crystal, space group, case, method, remark, result
wurtzite AlN, P63mc, "Ge on Al's site next to O on N's site, charge -1, spin 1/2, about C1 symmetry", PBEsol on HSE06 geometries, this charge is never the stable one, combined contribution of all aluminum atoms to the net spin magnetisation 0.32 electrons; combined contribution of all germanium atoms to the net spin magnetisation 0.31 electrons; combined contribution of all nitrogen atoms to the net spin magnetisation 0.34 electrons; combined contribution of all oxygen atoms to the net spin magnetisation 0.03 electrons
dissociation of adsorbed BH2OC(CH3)(CHC(CH3)(O)) into acac* and BH2* on Mo(111), -, acac: acetylacetonate, harmonic transition-state theory on r2SCAN+rVV10//rev-vdW-DF2, "the same calculation in rev-vdW-DF2 missed its lab check on barriers; a lower, chelated state may have been missed", log10(k_f/s⁻¹) at 200 °C 9.0; log10(k_f/s⁻¹) at 300 °C 9.6; log10(k_f/s⁻¹) at 400 °C 10.1
fluorine substituting for oxygen in amorphous gallium zinc oxide with Ga:Zn = 2:1, -, "in place of an O atom that was bonded to Ga at 1.83 and 1.84 Å and Zn at 2.02 Å, Fermi level at the bottom of the conduction band, with 1/2 F2 and 1/2 O2 as references", HSE06 (relaxed in HSE06), a learned potential made the glass; not checked against measurements; one site in one model, ΔE_f (charge +1) -0.10 eV; ΔE_f (charge -1) 1.00 eV
the gas-phase dissociative electron attachment e⁻ + NbF5(py) → NbF5⁻ + pyridine, -, py: pyridine, r2SCAN-D4//ωB97X-D3(BJ), not checked against measurements, 0 K thermochemical threshold energy -0.25 eV
an O vacancy with added 2 H near the interface of amorphous Al2O3 on β-Ga2O3(-201), -, 3.1 Å into the amorphous Al2O3 from interface 1, r2SCAN, one site in one model; a lower structure may be missing; its depth differs with its charge; not checked against measurements, binding energy (positive if bound) relative to 2 separate atoms of interstitial H 5.3 Å into the amorphous Al2O3 (Fermi level at the CBM of β-Ga2O3) 0.14 eV
m-phase HfO2(001) contacted on both sides by Ti3AlC(001), -, "Ti atom (bonded to 2 C at 2.12 to 2.17 Å, 1 O at 2.13 Å and 2 Al at 2.78 to 2.92 Å; bonded to the added C; in the electrode's outer plane) at interstitial C (0.5 Å outside the electrode's outer plane) in a stack", PBEsol ΔSCF on r2SCAN geometries, atoms' shifts narrowly missed their lab check; one small model of the interface; the stack's own moments are left out, "Ti 2p3/2 XPS peak position in binding energy (E_F = 0, calibrated to one measured peak) 454.80 eV; ΔE_B(Ti 2p) relative to the electrode-interior average without the defect 0.21 eV; Ti 2p initial-state shift with respect to the average binding energy in the electrode interior of the defect-free stack 0.25 eV; Ti 2p final-state shift vs. the mean peak position in the electrode interior in the absence of the defect -0.04 eV"
baddeleyite-type HfO2, -, "nearest-neighbor F_{O}–Sc_{Hf} pair, charge +1, spin 1/2, on the O site with 3 Hf at a mean 2.08 Å, about C1 symmetry, nucleus: F with 2 Hf at 2.15 to 2.27 Å and 1 Sc at 2.19 Å, part of the defect, 2.78 Å from the atom with the most spin", PBEsol on HSE06 geometries, -, integrated spin magnetization in the atom's Voronoi volume 0.006 electrons
zinc-blende AlAs, F-43m, "Si on Al's site next to a vacancy of As, in its lowest form at each charge", HSE06, not checked against measurements, (0/-) acceptor level above the valence band 1.59 eV; pressure coefficient of ε(0/-1) − E_V -19 meV/GPa; pressure coefficient of E_C − ε(0/-1) -3 meV/GPa
Rh, "Fm-3m, #225", "brittle cleavage along a (111) sheet of In solutes occupying Rh lattice sites, In areal density 4.0 nm⁻², i.e. 1 per 4 in-plane primitive cells, uncharged cell, interlayer spacing 2.19 Å at the cut", r2SCAN+rVV10 on r2SCAN geometries, not checked against measurements; r2SCAN probably overstates the clean faces' magnetism, relaxed cleavage energy (sum over both faces) 4.55 J m⁻²
single oxygen vacancy near the interface between (100)-oriented orthorhombic HfO2 and the amorphous Al2O3 beneath it, -, "depth 2.1 Å in o-HfO2 (from interface 2), 3-fold Hf-coordinated site", HISS, one site in one model; the same calculation in HSE06 missed its lab check, defect charge transition energy (+2/+1) above the valence band edge of orthorhombic HfO2 4.28 eV; defect charge transition energy (+1/0) above the valence band edge of orthorhombic HfO2 4.60 eV; defect charge transition energy (0/-2) above the valence band edge of orthorhombic HfO2 6.03 eV
solid Tb(C5Me5)2(allyl), -, "molecular crystal, space group I-4, 4 formula units per primitive cell", rev-vdW-DF2, -, average Tb–C bond length 2.653 Å; shortest intermolecular carbon–hydrogen contact distance 2.59 Å; closest approach of carbon atoms in different molecules 3.31 Å; closest approach of hydrogen atoms in different molecules 2.34 Å
clean MgO(100), -, "one impact of a neutral 50 eV Ar atom, incident along the normal, on a line that passes 1.09 Å from O at the top and 1.11 Å from Mg at the top, slab at 0 K, at the moment of the greatest force on the projectile", r2SCAN, "not checked against measurements; one trajectory, not a mean", PE vs. resting slab + distant projectile 19.43 eV
amorphous TiSi2O6, -, "reaction Si-O + NH3 → Si-NH2 + H-O of one molecule with one Si-O bond, at one 1.63 Å bond picked as typical, with the attacked Si bonded to 4 O, and the leaving O to 2 Si at an angle of 126° to the bond", r2SCAN+rVV10, "barely checked against measurements; a learned potential made the glass; other bonds change too; probably about 0.2 eV too low, to judge by coupled cluster on molecules; the search is unsure in glasses with a metal; counted from a lower form of the glass", TS energy (relative to the isolated molecule and bare glass) 1.69 eV
CoSi, "P213, #198", "C atoms randomly occupying interstitial sites, 3.1 per 100 host sites, ferromagnetic initial configuration", PBEsol, the interstitials may not be on their most stable site, average local moment magnitude 0.00 μ_B; largest local magnetic moment magnitude 0.00 μ_B
"amorphous Si2N2O with surface densities of 1.7 NH2, 3.4 OH and 3.4 NH per nm²", -, "C atom (in CF2; bonded to 2 F, and to N and Si of the surface) of reacted CF2 (inserted into a surface Si-N bond), areal coverage of 0.85 per square nanometer", HSE06 ΔSCF on r2SCAN+rVV10 geometries, "its lab check passed, but had no case like this; one small patch, and a learned potential made the glass; the surface is metastable, as it has a lower form; other products may be lower", "C 1s binding energy (referenced to the vacuum level of the adsorbate-free surface, calibrated to one measured line) 294.23 eV"
Si, -, "nearest-neighbor S_{Si}–Sb_{Si} pair, S = 1/2 center, net charge 0, symmetry ~C3v", r2SCAN on HSE06 geometries, the cell is far too small for this state, combined contribution of all sulfur atoms to the net spin magnetisation 0.03 electrons; combined contribution of all antimony atoms to the net spin magnetisation 0.01 electrons; combined contribution of all silicon atoms to the net spin magnetisation 0.97 electrons
m-ZrO2, -, "nearest-neighbor La_{Zr}–V_{O} pair, charge +2, spin 1/2, on the O site with 3 Zr at a mean 2.09 Å, about C1 symmetry, nucleus: Zr with 7 O at 2.04 to 2.62 Å, 2.62 Å from the atom with the most spin", HSE06, the isotropic part is numerically unsure by about 3 MHz; the isotropic part lacks core polarization, zirconium-91 principal hyperfine coupling (smallest in magnitude) 1.82 MHz; ⁹¹Zr principal hyperfine coupling constant of intermediate magnitude 2.71 MHz; largest-magnitude principal value of the ⁹¹Zr hyperfine tensor 2.77 MHz
β-Si3N4 (0001) facet functionalized with NH2 at 6.0/nm² and NH at 6.0/nm², -, "N atom (in a molecule with no bond to the surface; bonded to 2 C and Hf; one of 3 alike) of intact adsorbed HfCp(NMe2)3, areal coverage of 0.67 per square nanometer", HSE06 ΔSCF on r2SCAN+rVV10 geometries, "its lab check passed, but had no case like this", "N 1s binding energy (referenced to the vacuum level of the adsorbate-free surface, calibrated to one measured line) 402.20 eV; N 1s BE shift from the substrate signal 1.76 eV"
wurtzite ZnO, P63mc, "Tc on Zn's site, charge +3, spin 1, about C3v symmetry, nucleus: O with 4 Zn at 1.90 to 2.00 Å, 4.36 Å from the atom with the most spin, mean of 6 alike", HSE06, -, ¹⁷O A-tensor eigenvalue of smallest magnitude -0.42 MHz; intermediate-magnitude principal value of the ¹⁷O hyperfine tensor -0.47 MHz; ¹⁷O HFC principal value A_ii (greatest in magnitude) -1.50 MHz; core-polarisation term of the isotropic ¹⁷O HFCC 0.19 MHz
reaction MoCp2* + H* → Mo(Cp)* + CpH* on Si-terminated hexagonal MoSi2(10-11), -, -, harmonic transition-state theory on RPBE//rev-vdW-DF2, "the path may rise further; only an estimate, as no saddle converged", "log10 of the reverse rate coefficient in s⁻¹ per surface site at 300 °C, for unit coverages of the reacting species -6.6"
P-4m2 phase of Si3Ge with indium substituted for 0.521% of its silicon atoms (1.9×10²⁰ dopants per cm³), -, "ordered alloy, periodic neutral dopants, site beside 2 Si and 2 Ge, undoped r2SCAN lattice, site symmetry mm2, no SOC", LAK on r2SCAN geometries, "not checked against measurements; another form is close in energy, and other methods may prefer it", "fraction of spectral weight remaining in the unfolded band at the Fermi surface (FS) 54 %; fraction of the band's weight on indium at the Fermi surface 7.0 %; projected weight of the undoped band on the atom to be replaced, at the Fermi surface 0.3 %"
Al3Nb, "I4/mmm, #139", "osmium diffusion by exchange with a vacancy, substituting for Al, as a complex with a vacant Al site", PBEsol on r2SCAN geometries, not checked against measurements, "E_b(solute–vacancy), with E_b > 0 for attraction 0.10 eV"
ordered In0.25Al0.75As, "P-43m, #215", "Cr_{In}, ordered phase of the alloy", HSE06, this method missed its lab check on levels, luminescence band width at 300 K for capture of an electron by the defect with charge 0 0.25 eV
"F adsorbed on clean Nb(110), coverage 13.0 nm⁻²", -, "reaction F(g) → F(surface), 0.92 nm^2 surface supercell", r2SCAN+rVV10, this method missed its lab check, mean reaction energy between zero coverage and this coverage -6.00 eV